{"compound": "β-Ga₂O₃", "space_group": "C2/m, No. 12", "system": "bromine atom occupying an oxygen lattice site (BrO), threefold-coordinated O site with two octahedral Ga neighbors, charge state +1, free-carrier scattering neglected, directionally averaged", "method": "HSE06 (partly with r2SCAN force constants) + T-matrix and Boltzmann transport", "remark": "the same calculation in r2SCAN missed its lab check on dopants that give free carriers; the defect's scattering is probably a little low", "number density of defects degrading the 300 K lattice thermal conductivity by 10% [per cm³]": 5.1e+19, "number density of defects degrading the 300 K lattice thermal conductivity by 50% [per cm³]": 9.4e+20}
{"compound": "O* on Ni-terminated delta-Ni₂Si(100), axes b < a < c, pre-covered by 15.3 Si*/nm²", "system": "1.05 nm² of surface per periodic cell", "method": "rev-vdW-DF2", "remark": "this method missed its lab check on clean surfaces", "energy of formation from H₂O(g) and H₂(g) [eV]": -1.42, "coverage-induced change in adsorption energy from the clean surface (positive if weaker) [eV]": -1.15}
{"compound": "GeSi3", "space_group": "P-4m2", "system": "Ce on Ge's site, an ordered alloy", "method": "r2SCAN with HSE06 band edges", "remark": "this method missed its lab check", "maximum stable charge state, q_max [e]": 1, "q_min (lowest stable charge state) [e]": -1}
{"compound": "homogeneous gas reaction in which WOF₄ and AlI₃ swap ligands to yield WOF₃I and AlFI₂", "method": "collision-limit rate theory on PBE0-D3(BJ)//ωB97X-D3(BJ)", "remark": "not checked against measurements; no saddle was found, and the real rate may be far lower", "log10 k∞ at 100 °C (upper limit, k∞ in cm³ molecule⁻¹ s⁻¹)": -10.0, "log10 k∞ at 200 °C (upper limit, k∞ in cm³ molecule⁻¹ s⁻¹)": -9.8, "log10 k∞ at 300 °C (upper limit, k∞ in cm³ molecule⁻¹ s⁻¹)": -9.8, "log10 k∞ at 400 °C (upper limit, k∞ in cm³ molecule⁻¹ s⁻¹)": -9.7}
{"compound": "Si(110) slab with H atoms on the remaining surface sites", "system": "band of the Si-H stretch of SiH bonded to three Si (2 modes per cell) beside the reacting site before the step AsH3(g) → AsH2* + H* (at two bonded surface atoms (bare Si and bare Si)), cell covering 1.3 square nanometres", "method": "r2SCAN+rVV10", "bond length averaged over the stretching bonds [Å]": 1.496, "longitudinal Cartesian force constant between the bonded atoms [eV/Å²]": 15.7}
{"compound": "an extra Cd atom in amorphous InGaZnO4", "system": "charge +2, mean over cells", "method": "PBEsol on r2SCAN geometries", "remark": "not checked against measurements; a learned potential made the glass; a lower path may be missing; the glass settles at the lowest site, which raises the barrier", "diffusion barrier for 10 Å of travel starting at the global-minimum site [eV]": 2.13}
{"compound": "gas-phase formation of Hf(NH₂)₄ and HCl from Hf(NH₂)₃Cl and NH₃ by protonolysis", "method": "CCSD(T)//ωB97X-D3(BJ)", "remark": "the same calculation in ωB97M-V missed its lab check on transition metals' reaction enthalpies", "298 K reaction enthalpy [kJ mol⁻¹]": 107.0}
{"compound": "RuO₂", "space_group": "P4₂/mnm, No. 136", "system": "rutile type, shear system (110)[001], other stress components held at zero", "method": "r2SCAN", "remark": "run without spin, though a magnetic state lies lower at the highest stress; past the first instability in r2SCAN", "strain energy at 28% shear strain [meV per atom]": 301.2, "strain energy at 28.9% shear strain [meV per atom]": 320.4}
{"compound": "OH-terminated m-ZrO₂(1̄11) (4.5 bridging OH nm⁻²)", "system": "C atom (in C4H13HfN2O; bonded to 3 H and N; one of 4 alike) of the adsorbed product of the step O-Hf(NMe2)3* + H2O → O-Hf(NMe2)2(OH)* + HNMe2 (earlier: Hf(NMe2)4 binds at O-H and loses NMe2 as HNMe2), surface concentration Γ = 0.75 nm⁻²", "method": "PBEsol ΔSCF on r2SCAN+rVV10 geometries", "remark": "its lab check passed, but had no case like this; the product may have lower forms", "EB(C 1s) (adsorbate-free surface E_vac = 0, calibrated to one experimental line) [eV]": 290.02}
{"compound": "monoclinic HfO₂", "space_group": "P2₁/c, No. 14", "system": "nitrogen–zirconium complex (NO–ZrHf), charge +2, spin 1/2, on the O site with 3 Hf at a mean 2.08 Å, about C1 symmetry, nucleus: O with 1 N at 1.38 Å, 2 Hf at 2.26 to 2.28 Å and 1 Zr at 2.28 Å, 1.38 Å from the atom with the most spin", "method": "PBEsol on HSE06 geometries", "isotropic ¹⁷O hyperfine constant A_iso [MHz]": -6.93, "anisotropic ¹⁷O hyperfine coupling constant b (A∥ = a + 2b) [MHz]": -23.1, "electric quadrupole interaction constant eQV_zz/h of O-17 [MHz]": -10.7, "spin-up minus spin-down electron count in the atom's Voronoi cell [electrons]": 0.134}
{"compound": "gaseous SbMe2(NHtBu)", "system": "name: (tert-butylamido)dimethylantimony", "method": "binary-encounter-Bethe (BEB) theory on G0W0 levels//ωB97X-D3(BJ)", "remark": "this method missed its lab check", "peak electron-impact total ionization cross section (TICS) [Å²]": 26.0}
{"compound": "rutile GeO2", "space_group": "P42/mnm", "system": "vacancy of O, net spin 1 μB at charge +1 and 0 μB at charge 0", "method": "HISS", "remark": "one charge is never the lowest (negative U); such barriers missed their lab check, and real ones can be far lower", "height of the crossing point above the initial-state minimum in the configuration coordinate diagram, electron capture at q = +1 [eV]": 0.03, "non-radiative electron-capture barrier by Marcus theory, starting from charge state +1 [eV]": 0.01, "classical barrier for hole capture at charge state 0 (configuration-coordinate diagram) [eV]": 0.50, "Marcus barrier for valence-band hole capture by the 0 charge state [eV]": 0.55}
{"compound": "amorphous In-Ga-Zn oxide (In:Ga:Zn = 3:2:1)", "system": "O atom (neighbours Ga at 1.83 Å (which has 4 O), In at 2.10 Å (6 O), In at 2.20 Å (6 O)), defect-free, quenched sample 2, 1 eV broadening, energy scale calibrated to ZnO's measured peak", "method": "LAK with a full core hole on r2SCAN geometries", "remark": "not checked against measurements; a learned potential made the glass", "oxygen K-edge photoabsorption cross section at peak 1 of 3 [Mb]": 1.01, "maximum cross-section σ_max of O K-edge absorption peak 2 of 3 [Mb]": 0.98, "O K-edge XANES peak cross-section (peak 3 of 3) [Mb]": 0.47}
{"compound": "reaction Ru(cymene)(tmm)* → Ru(cymene)* + tmm* on Ru(0001) precovered with 5.0 H per nm²", "system": "1.59 nm² cell, cymene: p-cymene, tmm: trimethylenemethane", "method": "optB88-vdW//rev-vdW-DF2", "remark": "the same calculation in rev-vdW-DF2 missed its lab check on clean surfaces' barriers; the search may have missed a lower arrangement of the layer; the clean surface's value is doubtful; DFT didn't follow the whole path; it binds differently on the clean surface", "difference in gas-referenced transition-state energy between the covered and clean surfaces (covered − clean) [eV]": -0.35}
{"compound": "H-Ge(111) surface with each top Ge atom singly terminated", "system": "etch step (*Ge)SiH2(OH) + HF(g) → *GeH + SiH2F(OH)(g) (HF breaking the last Si-Ge back bond), computational cell spanning 1.25 nm² in the surface plane", "method": "HSE06-D3(BJ)//r2SCAN+rVV10 with a ωB97M-V cluster correction", "remark": "r2SCAN+rVV10 missed its lab check on barriers", "energy barrier from the adsorbed reactants to the transition state [eV]": 1.68, "TS energy relative to isolated reactants [eV]": 1.30, "transition-state energy relative to the adsorbed products [eV]": 2.62}
{"compound": "scandium-doped HfO₂, antipolar orthorhombic phase (Pbca), 12.5% of cation sites doped, 3.12% of oxygen sites vacant as compensation", "system": "lattice-matched to the polar phase's (111) plane under +2% biaxial strain, own minimum-energy orientation, cation disorder from a single Hf₂₈Sc₄O₆₂ SQS", "method": "PBEsol", "remark": "not checked against measurements", "energy relative to the polar o-phase (Pca2_1) film [meV per formula unit]": -2.1}
{"compound": "dangling bond of N3≡Ga• type near the GaN(0001)/HfO₂ interface", "system": "0.7 Å into the GaN from interface 1, the Ga face, (0001), of GaN against HfO2, total charge 0, reaction: Ga-H + HF → Ga-F + H2", "method": "HISS", "remark": "one path at one site in one model; not checked against measurements", "ETS − EIS [eV]": 0.60, "Ea,rev [eV]": 1.16, "total-energy change from initial to final state [eV]": -0.56}
{"compound": "the aqueous conversion of [Ga(C7H4O3)(H2O)4]⁺ (octahedral, singlet, ligand bound by 1 carboxyl O and 1 phenolic O) to [Ga(C7H5O3)(OH)(H2O)4]⁺ (octahedral, singlet, ligand bound by 1 carboxyl O, protonated at phenolic O)", "system": "balanced by liquid water; ligand, in any protonation state: salicylate", "method": "LC-ωPBE-D3(BJ)/SMD//B3LYP-D4 with no outer waters", "remark": "not checked against measurements", "Gibbs energy change under standard-state conditions at 25 °C [kJ mol⁻¹]": 25.7}
{"compound": "gaseous CoCp(vtms)", "system": "name: (cyclopentadienyl)(vinyltrimethylsilane)cobalt", "method": "r2SCAN-D4//ωB97X-D3(BJ)", "remark": "not checked against measurements; a ground state's spin is unsure", "IE_ad [eV]": 6.66}
{"compound": "180° ferroelectric domain wall parallel to (010) in the polar orthorhombic (Pca2_1) phase of Hf₀.₇₅₀Zr₀.₂₅₀O₂", "system": "tetragonal order parameter reversed, polar layers in phase, local symmetry Pbca, one randomly generated arrangement with 168 sites", "method": "r2SCAN on r2SCAN+rVV10 geometries", "remark": "not checked against measurements", "EDW [mJ/m²]": -26, "mean barrier to shift the flat wall by one step, oxygen-stays-in-tetrahedron path [mJ/m²]": 612}
{"compound": "Aurivillius-phase SrBi₂Ta₂O₉", "space_group": "Cmc2₁, No. 36", "system": "lithium atom occupying a strontium lattice site (LiSr), chemical potentials referenced to the elemental phases", "method": "rev-vdW-DF2 with HSE06 band edges", "remark": "not checked against measurements", "defect formation energy with EF halfway between the VBM and CBM [eV]": 3.82, "favoured charge state with the Fermi energy at the middle of the band gap [e]": -1}
{"compound": "amorphous In-Ga-Zn oxide (In:Ga:Zn = 10:1:1)", "system": "O atom (bonded to 4 In; 3.13 Å from the defect) at interstitial H (charge -1; as H on metal; nearest metals In at 1.8 Å, In at 2.8 Å, Zn at 2.9 Å, Ga at 3.2 Å and In at 3.2 Å)", "method": "HSE06 on r2SCAN geometries", "remark": "such values missed their lab check; a learned potential made the glass; usually not the lowest form at this charge; includes a lasting rearrangement of the glass", "oxygen-17 quadrupolar coupling C_Q [MHz]": -1.78}
{"compound": "interstitial O near the interface of Al2O3 on cation-terminated In0.5Ga0.5As(001)", "system": "0.7 Å into the In0.5Ga0.5As from interface 2, the lower cation-terminated (001) face of In0.5Ga0.5As against Al2O3, bonded to 1 Al + 1 Ga + 1 In at charge 0, bonded to 1 Al + 1 Ga at charge -2", "method": "r2SCAN", "remark": "one site in one model; a metastable level in HSE06; the defect moves or rebonds away from this site; not converged with the cell's size; the same calculation in HSE06 missed its lab check", "-1/-2 CTL relative to the In₀.₅Ga₀.₅As VBM [eV]": 0.01}
{"compound": "C", "space_group": "Fd-3m", "system": "B on C's site next to Si on C's site, charge 0, spin 1/2, about C3v symmetry, nucleus: Si with 3 C at 1.73 Å and 1 B at 1.83 Å, part of the defect, 1.83 Å from the atom with the most spin", "method": "HSE06", "spin-up minus spin-down electron count in the atom's Voronoi cell [electrons]": 0.192, "Ns↑ − Ns↓ in the atom's PAW sphere [electrons]": 0.019, "p-orbital spin population in the atom's PAW sphere [electrons]": 0.144, "Nd↑ − Nd↓ in the atom's PAW sphere [electrons]": 0.021}